When a Br3CsCu2(0 1 0) slab in Cmcm (top layer a half layer of Cu, then 2 Br) is calculated with r2SCAN+rVV10, the isotropic part of the surface stress tensor (positive for tension) is 0.0 N/m.
We ran r2SCAN meta-GGA on a HfNb3O6(21-34) slab in R-3 (top layer HfNb3O6, then HfNb3O6) and found that its isotropic part of the surface stress tensor (positive for tension) is 1.5 N/m.
When the (001) surface of Ag6CrSiO8 in I41/amd (ending in half a plane of Ag over 4 O) is calculated with r2SCAN meta-GGA, the isotropic part of the surface stress tensor (positive for tension) is -0.9 N/m.
When a HgK6Se4(11-20) slab in P63mc (top layer K, then KSe) is calculated with r2SCAN+rVV10, the isotropic part of the surface stress tensor (positive for tension) is 0.0 N/m.
When an AgAl2CuS4(1 0 2) slab in I-42m (top layer S, then AgCuAl2S2) is calculated with r2SCAN meta-GGA, the isotropic part of the surface stress tensor (positive for tension) is 0.5 N/m.
When a CsCl-type CaPd(1 1 1) slab in Pm-3m (top layer a half layer of Ca, then Pd) is calculated with r2SCAN meta-GGA, the isotropic part of the surface stress tensor (positive for tension) is 0.8 N/m.
We ran r2SCAN meta-GGA on a Ga7MgSr2(1 1 2) slab in P-4m2 (top layer 2 Ga, then Sr2MgGa3) and found that its isotropic part of the surface stress tensor (positive for tension) is 1.4 N/m.
We ran r2SCAN meta-GGA on the (20-23) surface of SmZnTl in P63/mmc (ending in half a plane of Sm over Zn) and found that its isotropic part of the surface stress tensor (positive for tension) is 0.7 N/m.
We ran r2SCAN meta-GGA on an Al2N3Ti5(01-12) slab in R-3m (top layer Al, then Ti, Ti, N and TiN) and found that its isotropic part of the surface stress tensor (positive for tension) is 1.7 N/m.
When a Ga2La6Ni(10-10) slab in P-62m (top layer La, then Ga) is calculated with r2SCAN meta-GGA, the isotropic part of the surface stress tensor (positive for tension) is 0.5 N/m.
When an AlCu(0 0 1) slab in Pmma (top layer Cu, then Al) is calculated with r2SCAN meta-GGA, the isotropic part of the surface stress tensor (positive for tension) is 2.1 N/m.
We ran r2SCAN meta-GGA on the (10-10) surface of NaNbS2 in P63/mmc (ending in S over NaNb) and found that its isotropic part of the surface stress tensor (positive for tension) is 0.4 N/m.
We ran r2SCAN meta-GGA on the (101) surface of Ta3Pd2 in I4/mmm (ending in half a plane of Ta over Pd, Ta and Ta) and found that its isotropic part of the surface stress tensor (positive for tension) is 2.5 N/m.
We ran r2SCAN meta-GGA on a Fe5Si3(1 0 0) slab in Im-3m (top layer a half layer of Fe, then FeSi3) and found that its isotropic part of the surface stress tensor (positive for tension) is 3.4 N/m.
When the (110) surface of Nb3Ga2 in P4/mbm (ending in half a plane of Nb2Ga2 over Ga) is calculated with r2SCAN meta-GGA, the isotropic part of the surface stress tensor (positive for tension) is 2.3 N/m.
When a EuIn2P2(0001) slab in P63/mmc (top layer In, then P) is calculated with r2SCAN+rVV10, the isotropic part of the surface stress tensor (positive for tension) is -0.1 N/m.